Computed values

Crystal; Space group; Case; Method; Energy of substitution [eV]
tetragonal In₂CuAu₉; P4/mmm; point defect Co_Au (site 4 of 4), 1 in every 18 substituted; PBEsol; 0.79